DFT results

rev-vdW-DF2 gives the C(CH2CH3)CH2CH2CH2CH ring adsorbed on Mo(110) (remark: this method missed its lab check on binding energies) a harmonic free energy of adsorption at 10 Pa (200 °C) of -0.38 eV, a harmonic free energy of adsorption at 10 Pa (300 °C) of -0.09 eV and a harmonic free energy of adsorption at 10 Pa (400 °C) of 0.21 eV. rev-vdW-DF2 predicts that SiCl2I2 adsorbed on Si-terminated tetragonal MoSi2(112) (remark: this method missed its lab check on binding energies; an adsorbate has partly split) has a harmonic free energy of adsorption at 10 Pa (200 °C) of 0.29 eV, a harmonic free energy of adsorption at 10 Pa (300 °C) of 0.53 eV and a harmonic free energy of adsorption at 10 Pa (400 °C) of 0.78 eV. rev-vdW-DF2 predicts that Al(CH3)3 adsorbed on the Ru(10-15) surface (remark: this method missed its lab check on binding energies; some starts fell apart, so it may be short-lived) has a harmonic free energy of adsorption at 10 Pa (200 °C) of -1.36 eV, a harmonic free energy of adsorption at 10 Pa (300 °C) of -1.09 eV and a harmonic free energy of adsorption at 10 Pa (400 °C) of -0.83 eV. rev-vdW-DF2 predicts that AlCl adsorbed on the Ir(111) surface (remark: this method missed its lab check on binding energies) has a harmonic free energy of adsorption at 10 Pa (200 °C) of -2.38 eV, a harmonic free energy of adsorption at 10 Pa (300 °C) of -2.14 eV and a harmonic free energy of adsorption at 10 Pa (400 °C) of -1.91 eV.